Calculated properties

| Compound | Space group | System | Method | Remark | Result |
|---|---|---|---|---|---|
| an adlayer of RuCp on Al-terminated RuAl(100) | - | 1.61 nm² cell | rev-vdW-DF2 | a forced packing, past saturation; the program warned about an electronic state | eΦ at an adsorbate coverage of 5.6 per nm² 4.21 eV; average Bader charge per adsorbate at a coverage of 5.6 nm⁻² -1.21 e |
| Me-amd overlayer on the mixed Co/Si-terminated (100) face of CoSi | - | 1.56 nm² cell, Me-amd: N,N'-dimethylacetamidinate | rev-vdW-DF2 | - | eΦ at an adsorbate coverage of 0.6 per nm² 3.95 eV; average Bader charge per adsorbate at a coverage of 0.6 nm⁻² -0.64 e; eΦ at an adsorbate coverage of 1.3 per nm² 3.39 eV; average Bader charge per adsorbate at a coverage of 1.3 nm⁻² -0.67 e; eΦ at an adsorbate coverage of 1.9 per nm² 2.98 eV; average Bader charge per adsorbate at a coverage of 1.9 nm⁻² -0.70 e |
| adsorbed NH on the Al/Ni-terminated (110) surface of NiAl | - | A = 0.94 nm² | rev-vdW-DF2 | lies above a mixture of thinner and denser layers in rev-vdW-DF2 | eΦ at an adsorbate coverage of 4.3 per nm² 3.96 eV; average Bader charge per adsorbate at a coverage of 4.3 nm⁻² -1.39 e |
| adlayer of CHC on the Al termination of Al<sub>3</sub>Ta(110) | - | A = 1.4 nm² | rev-vdW-DF2 | the surface itself rearranges; lies above a mixture of thinner and denser layers in rev-vdW-DF2 | eΦ at an adsorbate coverage of 5.7 per nm² 3.39 eV |
| fully strained (unrelaxed in-plane) epitaxial W layer on Pt(111) | - | 2-layer film | r2SCAN+rVV10 | the slab's magnetism may be an artefact | work function (WF) 5.34 eV; shortest bond from the contact layer to a substrate Pt atom 2.70 Å; net Bader charge per atom of the first layer 0.45 e; top-layer spin magnetic moment per atom (Hirshfeld, absolute value) 0.00 Bohr magnetons; top-layer d-band center, ε<sub>d</sub> − E<sub>F</sub> 0.22 eV |
| cyclopentadienyl overlayer on TaSi<sub>2</sub>(10-12) (Si-terminated) | - | A = 2.04 nm² | rev-vdW-DF2 | the surface itself rearranges | eΦ at an adsorbate coverage of 5.4 per nm² 3.89 eV; average Bader charge per adsorbate at a coverage of 5.4 nm⁻² -0.72 e |
| adlayer of atomic Mo on Mo/N-terminated β-Mo2N(001) | - | A = 1.08 nm² | rev-vdW-DF2 | lies above a mixture of thinner and denser layers in rev-vdW-DF2 | eΦ at an adsorbate coverage of 3.7 per nm² 4.33 eV; average Bader charge per adsorbate at a coverage of 3.7 nm⁻² 0.11 e; eΦ at an adsorbate coverage of 5.6 per nm² 4.33 eV; average Bader charge per adsorbate at a coverage of 5.6 nm⁻² 0.10 e; eΦ at an adsorbate coverage of 13.0 per nm² 4.36 eV; average Bader charge per adsorbate at a coverage of 13.0 nm⁻² 0.10 e |
| fully strained (unrelaxed in-plane) epitaxial Ni layer on Cu(110) | - | 3-layer film | r2SCAN+rVV10 | - | work function (WF) 4.36 eV; shortest bond from the contact layer to a substrate Cu atom 2.50 Å; net Bader charge per atom of the first layer -0.02 e; top-layer spin magnetic moment per atom (Hirshfeld, absolute value) 0.90 Bohr magnetons; top-layer d-band center, ε<sub>d</sub> − E<sub>F</sub> -1.68 eV |
| NbAs | I4<sub>1</sub>md, No. 109 | self-supporting film (orientation (001), thickness 0.59 nm), asymmetric slab of 4 atomic layers, ordered H adlayer (8.3 atoms/nm²) on the Nb-terminated top surface | RPBE on rescaled r2SCAN geometries | this method missed its lab check on elements' work functions | WF (avg. of top and bottom faces) 4.96 eV |
| Cu | Fm-3m, No. 225 | self-supporting film (orientation (100), thickness 0.54 nm), 3-atomic-layer-thick film | DFT-r2SCAN | this method missed its lab check on elements' work functions | WF 4.62 eV |
| RuSi | Pm-3m, No. 221 | unsupported Ø 0.56 nm nanowire with [111] axial orientation, made, 10 atoms per unit cell, composition Ru<sub>5</sub>Si<sub>5</sub> | DFT-r2SCAN | this method missed its lab check on elements' work functions; magnetic here, unlike the bulk, perhaps spuriously | WF 4.48 eV |
| Ni<sub>2</sub>Si | Pnma, No. 62 | self-supporting film (orientation (010), thickness 0.18 nm), 1 monolayer | PBEsol on rescaled r2SCAN geometries | this method missed its lab check on elements' work functions | WF 5.24 eV |
| CoSi<sub>2</sub> | Fm-3m, No. 225 | self-supporting film (orientation (110), thickness 1.13 nm), 6-atomic-layer-thick film | RPBE on rescaled r2SCAN geometries | this method missed its lab check on elements' work functions | WF 4.75 eV |
| atomic hydrogen adsorbed as a layer on Al/Ir-terminated IrAl(110) | - | A = 1.02 nm² | rev-vdW-DF2 | - | eΦ at an adsorbate coverage of 15.6 per nm² 3.89 eV; average Bader charge per adsorbate at a coverage of 15.6 nm⁻² -0.22 e; eΦ at an adsorbate coverage of 17.6 per nm² 4.77 eV; average Bader charge per adsorbate at a coverage of 17.6 nm⁻² -0.26 e; eΦ at an adsorbate coverage of 21.5 per nm² 5.12 eV; average Bader charge per adsorbate at a coverage of 21.5 nm⁻² -0.28 e |
| an adlayer of acac on Mo(110) | - | 1.75 nm² cell, acac: acetylacetonate | rev-vdW-DF2 | a forced packing, past saturation | eΦ at an adsorbate coverage of 3.4 per nm² 3.06 eV; average Bader charge per adsorbate at a coverage of 3.4 nm⁻² -1.65 e; eΦ at an adsorbate coverage of 4.0 per nm² 2.99 eV; average Bader charge per adsorbate at a coverage of 4.0 nm⁻² -1.51 e; eΦ at an adsorbate coverage of 4.6 per nm² 3.47 eV; average Bader charge per adsorbate at a coverage of 4.6 nm⁻² -1.29 e |
| NbP | I41md | free-standing 0.49 nm diameter [100] nanowire, 4 atoms per repeat, as Nb2P2 | PBEsol on rescaled r2SCAN geometries | this method missed its lab check on elements' work functions; counted from a Fermi level inside its gap | WF 4.17 eV |
| pseudomorphic Co on bare TiN(111), ending in Ti | - | 1 monolayer | r2SCAN+rVV10 | the slab's magnetism may be an artefact | work function (WF) 3.95 eV; shortest bond from the contact layer to a substrate Ti atom 2.51 Å; net Bader charge per atom of the first layer -0.61 e; top-layer spin magnetic moment per atom (Hirshfeld, absolute value) 1.75 Bohr magnetons; top-layer d-band center, ε<sub>d</sub> − E<sub>F</sub> -1.50 eV |
| CH<sub>3</sub>O adsorbed on Rh(211) | - | A = 1.07 nm² | rev-vdW-DF2 | the surface itself rearranges; lies above a mixture of thinner and denser layers in rev-vdW-DF2 | eΦ at an adsorbate coverage of 11.2 per nm² 3.69 eV; average Bader charge per adsorbate at a coverage of 11.2 nm⁻² -0.44 e |
| fully strained (unrelaxed in-plane) epitaxial Ag layer on Ir(110) | - | 2-layer film | r2SCAN+rVV10 | - | work function (WF) 4.19 eV; shortest bond from the contact layer to a substrate Ir atom 2.84 Å; net Bader charge per atom of the first layer 0.07 e; top-layer spin magnetic moment per atom (Hirshfeld, absolute value) 0.00 Bohr magnetons; top-layer d-band center, ε<sub>d</sub> − E<sub>F</sub> -4.30 eV |
| Ru | P6<sub>3</sub>/mmc, No. 194 | unsupported Ø 0.99 nm nanowire with [0001] axial orientation, made, 24 atoms per unit cell | RPBE on rescaled r2SCAN geometries | this method missed its lab check on elements' work functions | WF 4.28 eV |
| an adlayer of CH3O on Si-terminated C49-TiSi2(021) (axes a < c < b) | - | 1.36 nm² cell | rev-vdW-DF2 | the surface itself rearranges; at best metastable in rev-vdW-DF2; may be far too high, as forms that rebuild the surface were set aside | eΦ at an adsorbate coverage of 11.1 per nm² 2.61 eV; average Bader charge per adsorbate at a coverage of 11.1 nm⁻² -0.83 e; eΦ at an adsorbate coverage of 13.3 per nm² 2.36 eV; average Bader charge per adsorbate at a coverage of 13.3 nm⁻² -0.83 e |
| Ir | Fm-3m, No. 225 | self-supporting film (orientation (110), thickness 3 nm), 22-atomic-layer-thick film | RPBE on rescaled r2SCAN geometries | this method missed its lab check on elements' work functions | WF 4.78 eV |
| Ta | Im-3m, No. 229 | self-supporting film (orientation (110), thickness 0.7 nm), 3 atomic planes, ordered array of 6.5 N adatoms per nm² on the upper surface | RPBE on rescaled r2SCAN geometries | this method missed its lab check on elements' work functions | WF (avg. of top and bottom faces) 4.50 eV |
| fully strained (unrelaxed in-plane) epitaxial Pb layer on W(100) | - | θ = 1 ML | r2SCAN+rVV10 | the slab's magnetism may be an artefact | work function (WF) 4.63 eV; shortest bond from the contact layer to a substrate W atom 3.13 Å; net Bader charge per atom of the first layer -0.02 e; top-layer spin magnetic moment per atom (Hirshfeld, absolute value) 0.00 Bohr magnetons |
| AlTi | P4/mmm, No. 123 | self-supporting film (orientation (111), thickness 0.23 nm), 1-atomic-layer slab, indexed in the four-atom cell setting | DFT-r2SCAN | this method missed its lab check on elements' work functions; magnetic here, unlike the bulk, perhaps spuriously | WF 4.24 eV |
| Os | P6<sub>3</sub>/mmc, No. 194 | unsupported Ø 1.65 nm nanowire with [10-10] axial orientation, made, 72 atoms per unit cell | DFT-r2SCAN | this method missed its lab check on elements' work functions | WF 4.92 eV |
| one Pb atom on free-standing graphene with a six-atom hole (one ring) whose 6 rim atoms are replaced by O | - | where it lands, in a periodic sheet of 66 atoms | r2SCAN+rVV10 | - | work function on the side with the atom 3.25 eV |
| pseudomorphic V on Ti(0001) | - | 1 monolayer | r2SCAN+rVV10 | the slab's magnetism may be an artefact | work function (WF) 3.59 eV; shortest bond from the contact layer to a substrate Ti atom 2.61 Å; top-layer spin magnetic moment per atom (Hirshfeld, absolute value) 2.48 Bohr magnetons; top-layer d-band center, ε<sub>d</sub> − E<sub>F</sub> 0.86 eV |
| uncovered Al(110) surface | - | cell area 0.90 nm² | r2SCAN+rVV10 | - | work function (WF) 4.18 eV |
| isolated Na atom on unsupported graphene with a 21.8° tilt GB made up of five- and seven-membered rings | - | as-landed position, N<sub>sheet</sub> = 96 with PBC | r2SCAN+rVV10 | - | work function on the side with the atom 3.39 eV |
| clean TiN(100) | - | inhibitor layer of dichlorodimethylsilane (bound by SiMe2Cl2 → SiC2H6Cl* + Cl*), supercell area 1.78 nm², surface density 0.6 molecules per nm² | r2SCAN+rVV10 | its electronic state is in doubt | surface work function 3.25 eV |
| MoSi<sub>2</sub> | I4/mmm, No. 139 | unsupported Ø 0.82 nm nanowire with [110] axial orientation, made, 18 atoms per unit cell, composition Mo<sub>6</sub>Si<sub>12</sub> | DFT-r2SCAN | this method missed its lab check on elements' work functions; magnetic here, unlike the bulk, perhaps spuriously | WF 4.70 eV |